Simulation summary

compound & space group & case & theory & volume per atom [Å^3/atom] \\
\hline
titanium molybdenum aluminum carbide Ti3Mo3Al2C4 & P3m1 & - & MACE-MPA-0 (machine-learned potential) & 12.3 \\
intermetallic MnFe2Ni9 & P4/mmm & (001) in-plane biaxial strain of -1% & DFT-PBEsol & 10.6 \\
tin nitride & I-43d & - & DFT-PBEsol & 14.6 \\
CoNi & P2/m & - & DFT-PBEsol & 10.4 \\